Calculated properties

| formula | space group | theory | result |
|---|---|---|---|
| ReHCl6 | P-1 | r²SCAN+rVV10 | formation energy -0.8 eV/atom |
| FePd₅Cu₆ | Immm | r²SCAN | 3d-projected electron count per Fe site in the occupied bands 6.4; occupied Fe 3d band center relative to the Fermi level -3.98 eV; 4d-projected electron count per Pd site in the occupied bands 9.5; occupied Pd 4d band center relative to the Fermi level -2.88 eV; 3d-projected electron count per Cu site in the occupied bands 9.8; occupied Cu 3d band center relative to the Fermi level -2.50 eV |
| Mo₃MnB₄ | Pmm2 | r²SCAN | 4d-projected electron count per Mo site in the occupied bands 5.2; occupied Mo 4d band center relative to the Fermi level -3.76 eV; 3d-projected electron count per Mn site in the occupied bands 5.7; occupied Mn 3d band center relative to the Fermi level -2.93 eV; 2p-projected electron count per B site in the occupied bands 2.5; occupied B 2p band center relative to the Fermi level -5.34 eV |
| Na₄TlY₃O₈ | R-3m | r²SCAN | formation energy relative to the convex hull 23 meV per atom; atomization energy per atom 5.16 eV/atom; crystallographic density D_x 5.23 g/cm^3; E_form (SOC) -2.564 eV/atom |